First-principles data

r2SCAN+rVV10 run on CH4 adsorbed on hydroxylated monoclinic HfO2(-111), with 2.3 terminal OH, 2.3 bridging OH and 2.3 H2O per nm², coverage 0.76 per nm², intact (remark: not checked against measurements) finished: adsorption energy (negative if bound) = -0.24 eV
ωB97M-V//r2SCAN+rVV10 run on N2O at the mono-H-terminated Si(110) surface, one H per topmost Si, not dissociated, surface concentration 0.80E14 cm-2 (remark: not checked against measurements; at best metastable, as a reacted form is lower in r2SCAN+rVV10) finished: adsorption energy (negative if bound) = -0.17 eV
r2SCAN+rVV10 run on RuCp2 adsorbed on bare InP(110), not dissociated, surface concentration 0.68E14 cm-2 (remark: this method missed its lab check) finished: adsorption energy (negative if bound) = -0.78 eV
rev-vdW-DF2 run on AlHMe2 adsorbed on bare W(110), not dissociated, surface concentration 0.88E14 cm-2 (remark: the same calculation in r2SCAN+rVV10 missed its lab check; counts from the monomer, though the vapour can be largely dimers; at best metastable, as a reacted form is lower in r2SCAN+rVV10) finished: adsorption energy (negative if bound) = -2.72 eV
ωB97M-V//r2SCAN+rVV10 run on SiH2(NMe2)2 adsorbed on a free monolayer of MoS2, not dissociated, surface concentration 0.72E14 cm-2 (remark: not checked against measurements) finished: adsorption energy (negative if bound) = -0.58 eV
rev-vdW-DF2//r2SCAN+rVV10 run on CHF3 on amorphous SiO2 with 4.1 OH/nm², not dissociated, surface concentration 0.69E14 cm-2 (remark: the same calculation in r2SCAN+rVV10 missed its lab check; one small patch, and a learned potential made the glass; the surface is metastable, as it has a lower form) finished: adsorption energy (negative if bound) = -0.35 eV
optB88-vdW//rev-vdW-DF2 run on CHCOH adsorbed on Rh(211) (remark: the same calculation in rev-vdW-DF2 missed its lab check) finished: adsorption energy E_ads (negative = bound) = -3.66 eV, E_form (ref. CH4(g), H2O(g), H2(g)) = 1.77 eV
ωB97M-V//r2SCAN+rVV10 run on HfCl4 adsorbed on the hydroxylated α-Al2O3 (0001) surface (15.3 bridging OH nm⁻²), not dissociated, surface concentration 0.73E14 cm-2 (remark: not checked against measurements) finished: adsorption energy (negative if bound) = -2.86 eV
ωB97M-V//r2SCAN+rVV10 run on atomic O adsorbed on bare bixbyite Y2O3(111), 0.52/nm² coverage (remark: not checked against measurements) finished: adsorption energy (negative if bound) = -2.83 eV, Ead referenced to 0.5 O2 = -0.16 eV
rev-vdW-DF2 run on DMATMS adsorbed on the bare Al(111) surface, not dissociated, surface concentration 0.91E14 cm-2 (remark: the same calculation in r2SCAN+rVV10 missed its lab check) finished: adsorption energy (negative if bound) = -0.70 eV
r2SCAN+rVV10 run on H2O adsorption on Ge(100)-2×1 with a single Cl on each atom of every dimer, not dissociated, surface concentration 0.78E14 cm-2 (remark: not checked against measurements) finished: adsorption energy (negative if bound) = -0.58 eV
RPA@PBEsol//r2SCAN+rVV10 run on HfCl4 on the (0001) face of β-Si3N4 with surface densities of 6.0 nm⁻² Cl and 6.0 nm⁻² NH, not dissociated, surface concentration 0.67E14 cm-2 (remark: not checked against measurements) finished: adsorption energy (negative if bound) = -0.29 eV
rev-vdW-DF2 run on adsorbed atomic Br on Si-terminated tetragonal-phase MoSi2(112) precovered with 7.3 × 10¹⁴ Si atoms/cm², surface cell area 1.24 nm² (remark: this method missed its lab check on clean surfaces; the surface itself rearranges; the layer rearranges into a lower form than its reference; the search may have missed a lower arrangement of the layer) finished: adsorption energy E_ads (negative = bound) = -3.09 eV, change in adsorption energy relative to the clean surface (positive = weaker binding) = 0.16 eV
rev-vdW-DF2 run on clean c-TaN(100) substrate, distorted, after WCl5 adsorption, not dissociated, surface concentration 0.65E14 cm-2 (remark: the same calculation in r2SCAN+rVV10 missed its lab check; the thin slab distorts; the surface is metastable, as it has a lower form) finished: adsorption energy (negative if bound) = -6.53 eV
HSE06-D3//r2SCAN+rVV10 run on HCl adsorbed on the hydrogen-terminated Si0.5Ge0.5(100) surface with a (2×1) dimer reconstruction and a single H on each dimer atom, not dissociated, surface concentration 0.82E14 cm-2 (remark: not checked against measurements; one random arrangement of the alloy) finished: adsorption energy (negative if bound) = -0.25 eV
optB88-vdW//rev-vdW-DF2 run on ScBr3(ads) on the mixed Sc–Si termination of ScSi(010) (unit cell edges c < a < b) (remark: the same calculation in rev-vdW-DF2 missed its lab check; the program warned about an electronic state) finished: adsorption energy E_ads (negative = bound) = -4.17 eV, energy of formation from Sc(s), HBr(g) and H2(g) = -8.75 eV
RPBE-D3//r2SCAN+rVV10 run on AlCl3 adsorbed on graphite(0001), not dissociated, surface concentration 0.77E14 cm-2 (remark: not checked against measurements; counts from the monomer, though the vapour can be largely dimers) finished: adsorption energy (negative if bound) = -0.52 eV
rev-vdW-DF2 run on NO adsorbed on Ir(111) (remark: this method missed its lab check) finished: adsorption energy E_ads (negative = bound) = -2.24 eV, E_form (ref. NH3(g), H2O(g), H2(g)) = 1.98 eV
RPBE//rev-vdW-DF2 run on Ru(dmpd)2 adsorbed on Ru(0001) precovered with 10.1 H per nm², 1.59 nm² cell, dmpd: 2,4-dimethylpentadienyl (remark: the same calculation in rev-vdW-DF2 missed its lab check on clean surfaces; the search may have missed a lower arrangement of the layer) finished: adsorption energy E_ads (negative = bound) = 1.46 eV, change in adsorption energy relative to the clean surface (positive = weaker binding) = 0.55 eV
rev-vdW-DF2 run on SiH3CH3 adsorbed on the Si-terminated HfSi(210) surface (b < c < a) (remark: this method missed its lab check) finished: adsorption energy E_ads (negative = bound) = -1.26 eV, E_form (ref. CH4(g), SiH4(g), H2(g)) = -1.02 eV
rev-vdW-DF2 run on HCHO on the bare NiAl(110) surface, not dissociated, surface concentration 1.08E14 cm-2 (remark: the same calculation in r2SCAN+rVV10 missed its lab check) finished: adsorption energy (negative if bound) = -1.22 eV
optB88-vdW//rev-vdW-DF2 run on SiF2 adsorbed on the Mo(111) surface (remark: the same calculation in rev-vdW-DF2 missed its lab check) finished: adsorption energy E_ads (negative = bound) = -2.89 eV, E_form (ref. HF(g), SiH4(g), H2(g)) = -4.08 eV
HSE06-D3//r2SCAN+rVV10 run on SiCl4/m-ZrO2(-111) adsorption system, fluorinated surface with 18.0 fluorine atoms/nm², not dissociated, surface concentration 0.75E14 cm-2 (remark: not checked against measurements; the surface is metastable, as it has a lower form) finished: adsorption energy (negative if bound) = -0.59 eV
r2SCAN+rVV10 run on EtCOOH adsorbed on bare monoclinic WO3(001), coverage 0.92 per nm², intact finished: adsorption energy (negative if bound) = -1.52 eV